First-principles data

Within r²SCAN+rVV10, Cs2N2S (space group C2/c, no. 15) is found to have an electron mass parallel to the b-axis of 1.2 m₀, an electron effective mass at 8° from [101] of 1.3 m₀ and an electron effective mass at 8° from [10−1] of 2.1 m₀.
CrLi2Cl4 (space group C2/c, no. 15) was studied in r²SCAN+U, where its electron effective mass along the a axis equals 1.7 m₀, its electron mass parallel to the b-axis equals 1.7 m₀ and its effective electron mass along c* equals 43 m₀.
Within r²SCAN, NpSrKO4 (space group I4mm, no. 107) is found to have a me* in the ab plane of 2.5 m₀.
Within r²SCAN, Ag4GeO5 (space group I4) is found to have a me* in the ab plane of 0.29 m₀ and an electron effective mass along c of 2.6 m₀.
Within r²SCAN, Sc4MnMgS8 (space group R3m, no. 160) is found to have a me* in the ab plane of 0.85 m₀ and an electron effective mass along c of 1.1 m₀.
Within r²SCAN+rVV10, HgTl2Br2Cl2 (space group C2/m, no. 12) is found to have a me* at 15° from c of 0.68 m₀ and an electron effective mass perpendicular to that direction of 0.36 m₀.
Within r²SCAN, TiVSe3 (space group R-3) is found to have a me* in the ab plane of 2.6 m₀ and an electron effective mass along c of 2.0 m₀.
C14H8N2O4 (space group Pc) was studied in r²SCAN+rVV10, where its electron mass parallel to the b-axis equals 4.4 m₀.